First-principles data

| Formula | Symmetry | Case | Functional | Remark | Result |
|---|---|---|---|---|---|
| TaTi$_{5}$C$_{4}$Si$_{2}$ | P$\bar{3}$m1, trigonal | - | r²SCAN | - | N(E) within ~0.4 eV of E$_{F}$ 0.308 states/eV per atom |
| Na$_{3}$Sr$_{3}$Sb$_{2}$Bi | - | thin film exposing the (10$\bar{1}$0) face, thickness ≈ 14 Å, indices referred to the ordered cell, Ba substituted for the outermost Sr | r²SCAN | - | CBM depth below vacuum 1.68 eV |
| KNaS | Pnma | I substituting for S, 1 in 8 | r²SCAN | - | lattice constant a 8.015 Å; length of lattice vector b 4.714 Å; unit cell dimension c 8.620 Å; average distance from the dopant site to its 9 nearest neighbors 3.402 Å; relative variation of the volume per atom 8.842 % |
| Ba$_{2}$Rh$_{5}$Ge$_{4}$ | Fmmm, orthorhombic | neutral interstitial nitrogen atom, 33-atom supercell | HSE | - | N(E) within ~0.4 eV of E$_{F}$ 0.295 states/eV per atom |
| HgMnF$_{6}$ | C2/m, monoclinic | - | PBEsol+DMFT | - | maximum dynamically screened moment of a d shell in the paramagnetic state 2.960 μ_B; maximum short-time (τ = 0) d-shell moment 3.112 μ_B |
| Pd6ZnIn5 | C2/m | (010) surface, 13.7 Å film | HSE | doubtful: the k-mesh, or the interpolation on it, may be too coarse | N(E) within ~0.2 eV of E$_{F}$ 0.332 states/eV per atom |
| Cu2GeSe3 | Cmc21 | (100) surface, 17.5 Å film | HSEsol | doubtful: it includes the strain energy of another functional's geometry | specific surface energy 0.24 J/m2 |
| LuScGe$_{2}$ | Pm, monoclinic | - | WC | - | N(E) within ~0.4 eV of E$_{F}$ 0.493 states/eV per atom |
| MgZn$_{2}$S$_{2}$Se | Cm, monoclinic | silver substitutional on magnesium, on 1 of 6 sublattice sites | r²SCAN | - | lattice constant a 12.98 Å; length of lattice vector b 3.929 Å; unit cell dimension c 5.621 Å; average distance from the dopant site to its 4 nearest neighbors 2.534 Å; relative variation of the volume per atom 0.076 % |
| Hf6In2N | P-3m1 | - | r²SCAN | - | volume 19.5 Å3/atom |
| AgCuAl$_{2}$S$_{4}$ | I$\bar{4}$2m, tetragonal | cobalt substitutional on aluminum, on 1 of 8 sublattice sites | GGA-PBEsol | - | ΔE$_{sub}$ 2.50 eV |
| Ag$_{3}$Al$_{2}$GaS$_{6}$ | P31m, trigonal | - | PET-OMAD-S (machine-learned potential) | - | polycrystalline transverse sound velocity 2.515 km s⁻¹; elastic-constant Debye temperature T$_{D}$ 320.3 K |